Computed values

- rhombohedral Sn2VSe6 (space group R-3): r²SCAN+D3(BJ) (remark: not the ground state; doubtful) formation energy -0.5 eV atom⁻¹